Computed values

Q: What does r2SCAN meta-GGA give for a (02-21)-oriented surface of Mg13InTe7Se7 in R3, No. 146?
A: The surface formation energy is 0.5 J m-2.